Computed values

When a Ti–S defect pair (Ti(Si)–S(C)) in 4H-SiC [P6₃mc, #186] (4H polytype, charge +1, spin 1/2, on the quasi-cubic site of C and the quasi-cubic site of Si, about Cs symmetry, nucleus: Si with 4 C at 1.84 to 1.94 Å, 2.7 Å from the atom with the most spin, mean of 2 alike) is calculated with PBEsol on HSE06 geometries (remark: not fully relaxed; the isotropic part lacks core polarization), the Fermi-contact hyperfine coupling a for silicon-29 is -27.8 MHz and the anisotropic ²⁹Si hyperfine constant b (A∥ = a + 2b) is -0.71 MHz.